## surface-bound CH3CHCH on PtSi (011) in the b < a < c axis setting, Si-terminated
rev-vdW-DF2 results
d_min(C–Si), adsorbate C to surface Si: 1.85 angstrom
C-H bond length of the adsorbed species: 1.10 angstrom
max. C-C bond length (adsorbate): 1.49 angstrom

## CH2C(CH2)NCH/CoSi2(111) (Si-terminated)
rev-vdW-DF2 results
d_min(C–Si), adsorbate C to surface Si: 1.86 angstrom
d_min(C–Co), adsorbate C to surface Co: 2.03 angstrom
d_min(N–Si), adsorbate N to surface Si: 1.93 angstrom
d_min(N–Co), adsorbate N to surface Co: 2.08 angstrom
largest C-N bond length inside the adsorbate: 1.46 angstrom
max. C-C bond length (adsorbate): 1.49 angstrom

## atomic C adsorbed on Si-terminated C54-TiSi2(111)
rev-vdW-DF2 results
remark: the surface itself rearranges
d_min(C–Si), adsorbate C to surface Si: 1.88 angstrom
d_min(C–Ti), adsorbate C to surface Ti: 2.24 angstrom

## CH3N(CH3)CH2CN(CH2)CH3/NiSi2(111) (Si-terminated)
rev-vdW-DF2 results
d_min(C–Si), adsorbate C to surface Si: 1.91 angstrom
d_min(C–Ni), adsorbate C to surface Ni: 2.08 angstrom
d_min(N–Si), adsorbate N to surface Si: 2.01 angstrom
largest C-N bond length inside the adsorbate: 1.52 angstrom
r(C–C) within the adsorbate: 1.52 angstrom